First-principles data

Ti<sub>15</sub>Sn<sub>4</sub>WO<sub>40</sub> [P1] by r2SCAN, without spin-orbit coupling, averaged at 300 K, over all directions => mean hole mass 26.16 mₑ
La<sub>2</sub>MgNiO<sub>6</sub> [R-3] by r2SCAN => net moment 0.00 μB per atom